{"formula": "SrBaSiO₄", "sg": "P2₁2₁2₁", "xc": "hybrid DFT (HSE06)", "calculated band gap [eV]": 6.63}
{"formula": "Ba8RhPtAg2", "sg": "P2/m", "xc": "DFT (r2SCAN)", "calculated band gap [eV]": 0.00}
{"formula": "ordered MoTe₁.₅Se₀.₅", "sg": "Pm", "xc": "hybrid DFT (HSE06)", "calculated band gap [eV]": 0.00}
{"formula": "LaYTe6", "sg": "Amm2", "xc": "hybrid DFT (HSE06)", "calculated band gap [eV]": 0.00}
{"formula": "C₂H₅BrN₆PbS", "sg": "P2₁/c", "xc": "hybrid DFT (HSE06)", "calculated band gap [eV]": 4.05}
{"formula": "TcCrSrO₆", "sg": "P312", "xc": "hybrid DFT (HSE06)", "calculated band gap [eV]": 0.82}
{"formula": "Ti3RuO8", "sg": "Immm", "xc": "hybrid DFT (HSE06)", "calculated band gap [eV]": 1.50}
{"formula": "Cs3TlBr4", "sg": "P2/c", "xc": "hybrid DFT (HSE06)", "calculated band gap [eV]": 4.75}